Calculated properties

Compound  Case  Theory  Remark  ⁶⁷Zn quadrupolar coupling constant C_Q [MHz]
amorphous Ga-Zn mixed oxide with a molar Ga-to-Zn ratio of 1:5  Zn atom (bonded to 4 O at 1.92 to 2.05 Å) (the lower in coupling of 2 such), melt-quench model no. 6, without defects  LAK on r2SCAN geometries  such values missed their lab check; a learned potential made the glass  12.9
amorphous In-Zn mixed oxide with a molar In-to-Zn ratio of 1:5  Zn atom (bonded to 5 O at 2.04 to 2.35 Å), melt-quench model no. 6, without defects  LAK on r2SCAN geometries  such values missed their lab check; a learned potential made the glass  5.7